First-principles data

r²SCAN ΔSCF on r²SCAN+rVV10 geometries run on (101) surface of α-cristobalite SiO2 with a single-silanol density of 4.9 nm⁻², I atom (in H2HfI2N; bonded to Hf; one of 2 alike) of the adsorbed product of the step O-HfI3* + NH3 → O-HfI2(NH2)* + HI (earlier: HfI4 binds at O-H and loses I as HI), surface coverage 0.61 nm⁻² (remark: its lab check passed, but had no case like this; the product may have lower forms) finished: core-level I 3d5/2 binding energy (from the vacuum level of the adsorbate-free surface, calibrated to one measured line) = 625.29 eV